First-principles data

r2SCAN+SOC predicts that SrCaPt2Ga (space group Imm2, No. 44) has a near-Fermi-level density of states (DOS, window half-width ≈ 0.2 eV) of 0.360 states/eV per atom. DFT-PBEsol gives Y4SiGe3O14 (space group Pm) a transverse wave speed cT in a polycrystalline solid of 3.334 km/s and a Debye temperature (elastic) of 466.3 K. HSE06+BSE gives β-NaFeO2-type ZnGeN2 ((001)-plane biaxial strain: +2.25%, cell clamped out of plane) a refractive index at 589 nm including excitonic effects of 2.531. When ZnGeN2 (Pna21) is measured, the refractive index is 2.34 (film, at 632.8 nm, in the basal plane, TM guided mode, assumed to be n_y). DFT (LDA) gives MgCu2GeTe4 (space group I-42m, No. 121) an average volume per atom of 27.2 Å^3/atom. DFT-HSE06 predicts that Ba3TiSe5 (space group I4/mcm, No. 140) (with the lattice vectors of Ba3SiSe5) has a calculated bandgap energy of 1.78 eV. DFT-PBEsol gives W3SiGe5 (space group C2, No. 5) (+5.4% shear deformation between [001] and [010]) a calculated bandgap energy of 0.00 eV. DFT-HSE06 gives ordered Cs1.5Li0.5Mo0.5W0.5O4 (space group P3m1, No. 156) an average volume per atom of 21.4 Å^3/atom. PBEsol+D3 predicts that PbCaS2 (space group R-3m, No. 166) (remark: without LO-TO splitting) has a highest-frequency Γ mode without LO–TO splitting of 257 1/cm.